Si2CGe (P-4m2), ε_biax = -2% in the (001) plane; DFT-PBE; electronic density of states near the Fermi level (within about 0.2 eV) 0.238 states/eV per atom; direction-averaged in-plane stress σip (positive for tension) -4.060 GPa
BiAlO3 (R3m); DFT-r2SCAN; CBM effective mass 0.32 m_0
Ti2Pt3Se10 (P-3m1), +2.4% biaxial strain in (0001), no Poisson relaxation; PBE+D3(BJ) (remark: doubtful); electronic density of states near the Fermi level (within about 0.4 eV) 0.318 states/eV per atom
ordered ZnSe0.75Te0.25 (Cm); SevenNet-0 (machine-learned potential); mean atomic volume 25.1 Å³/atom
CoPtCu2 (Pmmm); revPBE; net magnetic moment μ 0.53 μB per atom
TiW3C2N2 (P3m1), under uniaxial strain of +0.8% in the [1-100] direction; PET-OMAD-S (machine-learned potential); mean atomic volume 10.2 Å³/atom
rock-salt TiC (Fm-3m); DFT-PBE; B0 254 GPa [experiment: bulk modulus = 240 GPa]
ordered MnNi2In0.5Ga0.5 (R-3m); DFT-PBEsol; electronic density of states near the Fermi level (within about 0.2 eV) 0.660 states/eV per atom; spin polarisation near the Fermi level -28.30 %; maximum local spin moment 3.361 Bohr magnetons